We ran LDA on P42/nmc tetragonal ZrO2, Sr on 3.12% of cation sites, compensating O vacancies on 1.56% of O sites (lattice-matched to the polar phase's (001) plane under -3% biaxial strain, own minimum-energy orientation, cation disorder from a single Zr31SrO63 SQS) (remark: the same calculation in r2SCAN+rVV10 missed its lab check) and found that its energy relative to the polar o-phase (Pca2_1) film is -28.7 meV per formula unit. When a free-standing 0.67 nm thick (110) film of Rh (space group Fm-3m) (5 atomic layers, with 9.8 Cl atoms/nm² adsorbed in an ordered layer on the top face, 300 K, current along [1-10]) is calculated with PBEsol on rescaled r²SCAN geometries (remark: not checked against measurements; functionals differ widely on its moments; the adsorbed atoms are so close that they probably repel and overlap), the G_ball/W is 14.8 G₀/nm, the area-normalized ballistic conductance is 1.72 ×10¹⁵ S/m², the (G_bal/A)/(G_bal/A)_bulk is 0.738, the conductivity relative to bulk at the same constant relaxation time is 0.442 and the ballistic conductance ratio G/G_clean (same crystallographic direction) is 0.923. When solid Ir(acac)3 (molecular crystal, space group P21/c, 4 formula units per primitive cell, hypothetical packing copied from the Cr analogue) is calculated with rev-vdW-DF2 (remark: this method missed its lab check on differences between like compounds; melting and decomposition are ignored; this method overstates metal-organics' vapor pressures, on average over tenfold; this functional's sublimation energies depend on the pseudopotentials), the log₁₀(P_sat/Pa) at 25 °C is -5.6, the log₁₀(P_sat/Pa) at 125 °C is 0.5, the log₁₀(P_sat/Pa) at 175 °C is 2.5, the log₁₀(P_sat/Pa) at 225 °C is 4.1 and the subl. temp. (VP = 1 mmHg) is 437 K. When the gas-phase reaction MoOCl4 + SiF(OSiH3)3 → MoOCl3F + SiCl(OSiH3)3 (second reactant: a molecular model of a fluoride; surface modeled: silica) is calculated with transition-state theory with Eckart tunneling on PBE0-D3(BJ)//ωB97X-D3(BJ) (remark: not checked against measurements), the log10 of the bimolecular rate constant in cm³/(molecule·s) at 100 °C (high-pressure limit) is -28.7, the log10 of the bimolecular rate constant in cm³/(molecule·s) at 200 °C (high-pressure limit) is -26.0, the log10 of the bimolecular rate constant in cm³/(molecule·s) at 300 °C (high-pressure limit) is -24.3 and the log10 of the bimolecular rate constant in cm³/(molecule·s) at 400 °C (high-pressure limit) is -23.0. We ran r2SCAN on F_i in AlNi3 (space group Pm-3m, #221) (most favorable position, F surrounded by 1 Al and 3 Ni atoms) (remark: run without spin, though r2SCAN would give the crystal moments; rough, from a coarse k-mesh) and found that its trace of the relaxation volume tensor is 14.0 Å3. When B on Si's site next to interstitial H in Si2N2O (space group Cmc21) (charge -1, spin 1/2, about C1 symmetry, nucleus: H with 2 O at 2.29 to 2.49 Å and 2 N at 2.59 to 2.63 Å, part of the defect and with the most spin) is calculated with DD-PBE0 on HSE06 geometries (remark: this charge is never the stable one), the ¹H Fermi contact coupling is 1416 MHz, the ¹H anisotropic hyperfine constant b (A∥ = a + 2b) is -1.66 MHz and the atomic spin population (Voronoi partitioning) is 0.858 electrons. When the reaction Ni(iPr-amd)2* → Ni(CH3CH(CH2)NC(CH3)NCH(CH3)CH3)(iPr-amd)* + H* on Al/Ni-terminated NiAl(110) precovered with 7.3 CH3 per nm² (1.64 nm² cell, iPr-amd: N,N'-diisopropylacetamidinate) is calculated with RPBE//rev-vdW-DF2 (remark: the reactant is unbound in this method, so this means little), the barrier height from the adsorbed reactant to the transition state is 2.49 eV. We ran PBE0-D3(BJ) on r²SCAN+rVV10 geometries on the reaction Zr-O + H2O → Zr-OH + H-O of one molecule with one Zr-O bond in amorphous-phase ZrO2 (one representative bond, d(Zr–O) = 2.02 Å, forming ∠Zr–O–Zr = 107° and 145°, attacked Zr bound to 7 O, leaving O to 3 Zr) (remark: a learned potential made the glass) and found that its computed Γ-point band gap of the cell before the molecule is introduced is 5.95 eV and its computed cell bandgap at the Γ point with the molecule adjacent, prior to reaction is 5.91 eV. We ran PBEsol on cleavage through a sheet of Li on Co sites in the (0001) plane of Co (space group P63/mmc) (4.78 Li per nm² or 1 per 4 primitive cells of the plane, neutral cell, cut between atomic planes 1.98 Å apart, with Li on the relaxed surface after cleaving) and found that its work function (of the face with Li) is 4.09 eV. When the gas-phase dissociation VCl3(SH)⁺ → VCl2(SH)⁺ + Cl is calculated with ωB97M-V//ωB97X-D3(BJ) (remark: not checked against measurements; the double hybrid and the other functionals disagree; unsure, as CCSD(T) disagrees), the energy of dissociation at 0 K is 2.85 eV. When the gas-phase reaction Hf(N(CH3)2)3Cp + SiH3NHSiH3 → Hf(N(SiH3)2)(N(CH3)2)3 + CpH (second reactant: a molecular model of an imide bridge; surface modeled: silicon nitride) is calculated with transition-state theory with Eckart tunneling on r²SCAN-D4//ωB97X-D3(BJ) (remark: not checked against measurements), the log10 of the bimolecular rate constant in cm³/(molecule·s) at 100 °C (high-pressure limit) is -28.7, the log10 of the bimolecular rate constant in cm³/(molecule·s) at 200 °C (high-pressure limit) is -26.2, the log10 of the bimolecular rate constant in cm³/(molecule·s) at 300 °C (high-pressure limit) is -24.5 and the log10 of the bimolecular rate constant in cm³/(molecule·s) at 400 °C (high-pressure limit) is -23.3. When the Σ59 (7-13)[11-2] symmetric tilt grain boundary in fcc Ag is calculated with r2SCAN, the radius of the largest interstitial hole, to the nearest nucleus is 2.35 Å. When a C atom (in C2H5; bonded to 3 H and C) of the adsorbed product of the step ZnEt2 → ZnEt* + Et* on pristine ruthenium (0001) substrate (adsorbate coverage of 0.99 per nm²) is calculated with RPBE ΔSCF on r²SCAN+rVV10 geometries (remark: not checked against measurements; the product may have lower forms), the C 1s XPS chemical shift from C bound to 3 H and one C in gas-phase Zn(C2H5)2, with the work function of the surface before adsorption added is -1.00 eV. When He_i in AlRu (space group Pm-3m, #221) (most favorable position, He surrounded by 2 Ru and 4 Al atoms) is calculated with r2SCAN, the ħω_min of the three He normal modes (frozen host) is 50 meV, the He vibrational energy ħω (middle of three modes, frozen host lattice) is 50 meV and the highest He vibrational frequency ħω in the rigid-lattice approximation is 96 meV. When the gas-phase reaction MoBr4 → MoBr3 + Br is calculated with ωB97M-V//PBE0-D3(BJ) (remark: not checked against measurements), the reaction enthalpy at 298 K is 254.9 kJ/mol. We ran B3LYP-D4/C-PCM with no outer waters on the [Ga(C3H7NO2)(OH)(H2O)4]²⁺ complex in water (octahedral, singlet, ligand bound by 1 carboxyl O, protonated at amine N; ligand, in any protonation state: β-alaninate) and found that its bond length r(Ga–O) to the ligand's carboxyl group is 1.962 Å, its length of the Ga–O(H) bond is 1.880 Å, its shortest gallium–water bond length is 2.033 Å and its max. gallium–water bond length r(Ga–O_w) is 2.059 Å.